Calculated properties

According to LDA, polar orthorhombic (Pca21) Hf0.5Zr0.5O2 with Sc on 9.38% of the cation sites and V on 9.38% of the cation sites (stress-free, one quasi-random Hf13Zr13Sc3V3O64 cell, lowest unconstrained path found for polarization reversal in 32 formula units) (remark: not checked against measurements) has a switching barrier Eb of 15.8 meV per formula unit.